Calculated properties

Crystal & Space group & Method & Enthalpy of mixing ΔH_mix from the R3̄ end members Al₄Ti₃O₁₂ and Al₄Zr₃O₁₂ [meV/atom] \\
\hline
Al₄O₁₂TiZr₂ & R3̄ & HSE & 36.09 \\